formula; symmetry; system; method; remark; result
U2Fe3Al; P6_3/mmc, #194; -; PBEsol; doubtful; "density of states within about 0.4 eV of the Fermi level 1.545 states/eV per atom; spin polarisation near the Fermi level -21.52 %; shear modulus (Hill average) 20.96 GPa; Young's modulus (Hill average) 60.37 GPa; elastic constant C11 213.5 GPa; elastic constant C12 188.9 GPa"
NiTi; P31m, #157; -; r2SCAN; -; "density of states within about 0.4 eV of the Fermi level 0.923 states/eV per atom; spin polarisation near the Fermi level 21.91 %; largest spin moment on one atom 0.364 μB"
ordered WVS2.5Te1.5; Pm, #6; -1.5% (100) biaxial strain; LDA; -; density of states within about 0.4 eV of the Fermi level 0.555 states/eV per atom
Si9C7; P3m1, #156; at the lattice parameters of Ge9C7; rev-vdW-DF2; doubtful: a control may not isolate what it is meant to, or may not be quite as described; density of states within about 0.4 eV of the Fermi level 0.177 states/eV per atom
Sb3Ga3N5As; P3m1, #156; -; HSE06+D3(BJ); -; density of states within about 0.4 eV of the Fermi level 0.159 states/eV per atom
NbMo3Se7Te; P3m1, #156; -; SG4; -; density of states within about 0.4 eV of the Fermi level 0.265 states/eV per atom
Co3CuSe4S4; C2/m, #12; applied [010]–[100] shear of +4.5%; PBEsol; -; "density of states within about 0.4 eV of the Fermi level 0.542 states/eV per atom; energy relative to the unstrained cell 2.730 meV/atom; shear stress 1.187 GPa"
VSSe; Cm, #8; spin polarisation off; rev-vdW-DF2; -; "density of states within about 0.4 eV of the Fermi level 0.756 states/eV per atom; energy relative to the ferromagnetic start 11.40 meV per V atom"
CeWO4; C2/c, #15; -; r2SCAN; -; "density of states within about 0.4 eV of the Fermi level 0.448 states/eV per atom; spin polarisation near the Fermi level -19.96 %; largest spin moment on one atom 0.769 μB"
Cu5Ag5Sn2; Pmmm, #47; -; PBEsol; -; density of states within about 0.4 eV of the Fermi level 0.278 states/eV per atom
Nb3SnS5Se3; P3m1, #156; -; rev-vdW-DF2; -; density of states within about 0.4 eV of the Fermi level 0.512 states/eV per atom
Ba2Nb5O9; P4/mmm, #123; +1% (001) biaxial strain; rMS-RPBEl; -; density of states within about 0.4 eV of the Fermi level 0.189 states/eV per atom
Zr3Bi2Sn; Cmcm; -; r2SCAN+SOC; -; density of states within about 0.4 eV of the Fermi level 0.733 states/eV per atom
MgCu4P2; P4_2/mnm, #136; -; r2SCAN; doubtful; density of states within about 0.4 eV of the Fermi level 0.125 states/eV per atom
CrTiN2; Pm, #6; at the lattice parameters of CrWN2; r2SCAN; -; "density of states within about 0.4 eV of the Fermi level 0.263 states/eV per atom; spin polarisation near the Fermi level 5.70 %; largest spin moment on one atom 2.492 μB"
low-temperature monoclinic BaBiO3; P21/c; +3.6% shear strain between [010] and [100]; LDA; -; density of states within about 0.4 eV of the Fermi level 0.088 states/eV per atom